Sr₂LaAu₆ [#191], Mössbauer hyperfine parameters of 197Au | DFT (r2SCAN) | Mössbauer quadrupole splitting of gold 3.10 mm/s | electric field gradient (EFG) Vzz at gold nuclei 29.1 ×10²¹ V/m² | EFG asymmetry parameter η at the Au site 0.20
TmOI [#129], Eu(Tm), optimal growth conditions for forming the defect | r²SCAN+rVV10 with HSE06 band edges | ΔHf (EF = E_VBM + Eg/2) 0.61 eV
La₂CoAlO₆ [#148], holes | HSE06 with spin–orbit coupling | Seebeck coefficient at 600 K and a carrier concentration of 1e+18 cm⁻³ 864 uV/K | Seebeck coefficient at 600 K and a carrier concentration of 1e+19 cm⁻³ 665 uV/K | Seebeck coefficient at 600 K and a carrier concentration of 1e+20 cm⁻³ 467 uV/K | Seebeck coefficient at 600 K and a carrier concentration of 1e+21 cm⁻³ 270 uV/K
Ti5Co6In [Cmmm] | r²SCAN with spin–orbit coupling | orbital moment per In atom (M ∥ c) 0.003 μ_B | m_orb(In) for M ∥ a 0.002 μ_B
cubic Sc2O3 [Ia-3], interstitial Sc, in the growth that favours it most | r²SCAN with HSE06 band edges | ΔHf (EF = E_VBM + Eg/2) -0.75 eV
BaIrTeO₆ [#149] | DFT (r2SCAN) | r.m.s. amplitude of thermal vibration of Ba along the c-axis at T = 298 K 0.079 angstrom | square root of the mean-square displacement (MSD) of Ba along an axis normal to c at 298 K 0.102 angstrom | r.m.s. amplitude of thermal vibration of Ir along the c-axis at T = 298 K 0.080 angstrom | square root of the mean-square displacement (MSD) of Ir along an axis normal to c at 298 K 0.064 angstrom | r.m.s. amplitude of thermal vibration of Te along the c-axis at T = 298 K 0.079 angstrom | square root of the mean-square displacement (MSD) of Te along an axis normal to c at 298 K 0.065 angstrom
Pt₂CuAu₈ [#12] | DFT (r2SCAN) | electric field gradient (EFG) Vzz at platinum nuclei 2.81 ×10²¹ V/m² | EFG asymmetry parameter η at the Pt site 0.59
LiVO₂ [#12] | DFT (r2SCAN) | lowest magnon propagation speed 3.7 km s⁻¹
BaPt2Al5 [Immm] | DFT (r2SCAN) | electric field gradient (EFG) Vzz at platinum nuclei 3.02 ×10²¹ V/m² | EFG asymmetry parameter η at the Pt site 0.15
AgInSeS [Cc] | r²SCAN+rVV10 | one-dimensional r.m.s. amplitude of vibration of silver atoms at 298 K 0.200 angstrom | one-dimensional r.m.s. amplitude of vibration of indium atoms at 298 K 0.131 angstrom | one-dimensional r.m.s. amplitude of vibration of selenium atoms at 298 K 0.139 angstrom | one-dimensional r.m.s. amplitude of vibration of sulfur atoms at 298 K 0.138 angstrom
Na₃BiO₃ [#217] | DFT (r2SCAN) | powder d_eff 0.05 pm/V | d_max for E(2ω) ∥ E(ω) 0.07 pm/V | Miller δ 0.004 pm/V
K₂NaBP₂ [#12] | r²SCAN with spin–orbit coupling | S (undoped, 900 K) -95 uV/K
ordered In₀.₁₂₅Al₀.₈₇₅N [#8], Nᵢ | r²SCAN with HSE06 band edges | (2+/3+) level relative to the valence band maximum 0.07 eV | (2+/3+) level's depth below the conduction band minimum 4.46 eV
Na3Ag3W2O6F6 [R-3], Ni on W's site | r²SCAN with HSE06 band edges | (2-/-) level relative to the valence band maximum 2.12 eV | (2-/-) level's depth below the conduction band minimum 1.90 eV | (3-/2-) level relative to the valence band maximum 3.16 eV | (3-/2-) level's depth below the conduction band minimum 0.86 eV | (4-/3-) level relative to the valence band maximum 3.61 eV | (4-/3-) level's depth below the conduction band minimum 0.41 eV
La₂Ir₂In [#127], Mössbauer hyperfine parameters of 193Ir | DFT (r2SCAN) | Mössbauer quadrupole splitting of iridium 3.05 mm/s | electric field gradient (EFG) Vzz at iridium nuclei 19.0 ×10²¹ V/m² | EFG asymmetry parameter η at the Ir site 0.51
Sc₅CoAu₂ [#55], Mössbauer hyperfine parameters of 197Au | DFT (r2SCAN) | Mössbauer quadrupole splitting of gold -3.15 mm/s | electric field gradient (EFG) Vzz at gold nuclei -29.0 ×10²¹ V/m² | EFG asymmetry parameter η at the Au site 0.37